Ta_4 on the (101) face of α-cristobalite SiO2, single silanol number 4.9 OH/nm² was studied in r2SCAN+rVV10 (remark: this method missed its lab check; reactions weren't searched for, so a lower one may exist), where its energy of a surface-bond-breaking form relative to the ground-state intact form equals -4.26 eV.